## Tl3TaO4 (space group P21)
the Bethe-Salpeter equation (on r²SCAN's bands) results
Eb^BSE (lowest singlet exciton): 0.572 eV
energy separation from S1 to the first bright excitonic state: 12 meV
splitting between the lowest singlet and the first non-dark singlet: 12 meV
total oscillator strength density of the lowest-lying bright exciton: 0.52 per nm³
oscillator strength of the first bright exciton along its strongest polarization direction: 1.5 per nm³
E(S1) − E(T1): 238.6 meV

## Pb2MgTeO6 (space group Fm-3m)
the Bethe-Salpeter equation (on r²SCAN's bands) results
Eb^BSE (lowest singlet exciton): 0.261 eV

## TiO2 (space group Pbcn)
the Bethe-Salpeter equation (on r²SCAN's bands) results
Eb^BSE (lowest singlet exciton): 0.348 eV
energy separation from S1 to the first bright excitonic state: 199 meV
splitting between the lowest singlet and the first non-dark singlet: 166 meV
total oscillator strength density of the lowest-lying bright exciton: 0.57 per nm³
oscillator strength of the first bright exciton along its strongest polarization direction: 1.7 per nm³
E(S1) − E(T1): 24.4 meV
observed: TiO2 (rutile, P42/mnm): exciton binding energy 4 meV

## magnesite (MgCO3) (space group R-3c)
the Bethe-Salpeter equation (on r²SCAN's bands) results
Eb^BSE (lowest singlet exciton): 3.504 eV
energy separation from S1 to the first bright excitonic state: 1327 meV
E(S1) − E(T1): 352.6 meV

## Ba3SiTeS4 (space group Pnma)
the Bethe-Salpeter equation (on r²SCAN's bands) results
Eb^BSE (lowest singlet exciton): 0.430 eV
splitting between the lowest singlet and the first non-dark singlet: 0.000 meV
E(S1) − E(T1): 105.9 meV

## KHP2O6 (space group P1)
the Bethe-Salpeter equation (on r²SCAN's bands) results
Eb^BSE (lowest singlet exciton): 1.486 eV
energy separation from S1 to the first bright excitonic state: 0.000 meV
total oscillator strength density of the lowest-lying bright exciton: 0.43 per nm³
oscillator strength of the first bright exciton along its strongest polarization direction: 1.3 per nm³
E(S1) − E(T1): 282.6 meV